* La2 O6 Pd1 Sc1 in C2/m: r²SCAN unit-cell parameter a 10.04 angstrom, unit-cell edge length b 5.572 angstrom, lattice parameter c 5.654 angstrom
* monoclinic aluminum orthoniobate in C2/m, point defect Zr_Al, 1 out of 6: evGW0@r2SCAN calculated width of the largest electronic gap close to EF 3.999 eV, calculated gap between the highest occupied and lowest unoccupied levels 1.268 eV